Compound, Symmetry, Case, Method, Remark, Calculated E_g [eV], observed
LaBrI2, "Cmcm, #63", +1.5% biaxial strain parallel to (010), B3PW91, -, 3.83, -
YSc2Al3N6, "P3m1, #156", -, HSE, -, 1.08, -
2H-tungsten disulfide, -, +1.5% biaxial strain parallel to (0001), HSE06+D3(BJ), -, 1.31, "unstrained WS2 (P63/mmc): band gap = 1.4 eV (bulk, indirect)"
KInC2O6, R-3, +0.8% biaxial strain in the (0001) plane, HSE, -, 5.34, -
rock salt indium nitride, -, under +2.25% shear between [110] and [001], HSE12+SOC, -, 1.42, unstrained InN (P63mc): band gap = 0.67 eV
In3AlP3Sb, "Pmm2, #25", +1% biaxial strain parallel to (100), HSE, -, 1.05, -
Ti2GeO6, "P-31m, #162", -, HSE, -, 2.84, -
Zn4SSeTe2, "Amm2, #38", -, HSE, -, 1.84, -
yttrium orthoaluminate perovskite, -, -0.8% biaxial strain parallel to (001), HSE, -, 7.31, -
Ba4ZnCuO6, "C2/m, #12", -, DD-RSH-CAM, -, 3.21, -
CrB3, "R-3m, #166", -, HSE03, -, 0.00, -
AgInSeTe, "I2_12_12_1, #24", -, r²SCANh, -, 0.96, -
MoGeO2, "R-3m, #166", -, GGA-PBEsol, -, 0.00, -
Sr2MgCu, "P4mm, #99", keeping the Sr2MgAg lattice, HSE, -, 0.00, -
Cu2HgSiSe4, "I-42m, #121", -4.5% biaxial strain parallel to (001), GGA-PBEsol, doubtful: the gap is so narrow that the bands may be crossed or inverted, 0.13, -
alpha-cadmium diphosphide, -, "biaxially strained by +2.4% in the (001) plane, cell otherwise fixed", GGA-PBEsol, -, 1.34, unstrained CdP2 (phase not stated): band gap = 1.93 eV (approximate)